compound, symmetry, system, functional, remark, gallium-69 contact hyperfine constant [MHz], dipolar hyperfine coupling T(⁶⁹Ga) (A∥ = A_iso + 2T) [MHz]
wurtzite GaN, P6₃mc, "complex of Cd replacing Ga and Si replacing Ga, charge +1, spin 1/2, about C1 symmetry, nucleus: Ga with 4 N at 1.93 to 1.97 Å, 5.16 Å from the atom with the most spin", PBEsol on HSE06 geometries, the isotropic part lacks core polarization, -13.8, 2.81
β-Ga2O3, C2/m, "Li on Ga's site next to Ti on Ga's site, charge +1, spin 1, on the Ga site with 4 O at a mean 1.84 Å and the Ga site with 6 O at a mean 2.00 Å, about C1 symmetry, nucleus: Ga with 4 O at 1.82 to 1.89 Å, 4.73 Å from the atom with the most spin", PBEsol on HSE06 geometries, the isotropic part lacks core polarization, -35.4, 0.76
zinc blende GaAs, F4̄3m, "complex of Te replacing As and a Ga vacancy defect, charge 0, spin 1, about C3v symmetry, nucleus: Ga with 4 As at 2.45 to 2.48 Å, 2.46 Å from the atom with the most spin, mean of 6 alike", DD-PBE0 on HSE06 geometries, the ground state is unsure; probably depends on the cell's size; the isotropic part lacks core polarization, -7.14, 3.67